An Al atom (bonded to 3 O at 1.80 to 1.86 Å and 2 Pt at 2.45 to 2.83 Å; 2.2 Å into the amorphous Al2O3 from the electrode's outer plane) in a stack of amorphous Al₂O₃ MIM capacitor with Pt(111) electrodes was studied in PBEsol ΔSCF on r2SCAN geometries (remark: atoms' shifts narrowly missed their lab check; one small model of the interface; the oxide's binding energies are probably too high), where its core-level Al 2p binding energy (from the Fermi level, calibrated to one measured line) equals 73.72 eV. An Al atom (bonded to 6 O at 1.82 to 2.19 Å; 3.3 Å into the amorphous Al2O3 from the electrode's outer plane) in a stack of amorphous Al₂O₃ MIM capacitor with W(110) electrodes was studied in PBEsol ΔSCF on r2SCAN geometries (remark: atoms' shifts narrowly missed their lab check; one small model of the interface; the stack has a lower, rebuilt form; the oxide's binding energies are probably too high), where its core-level Al 2p binding energy (from the Fermi level, calibrated to one measured line) equals 75.33 eV.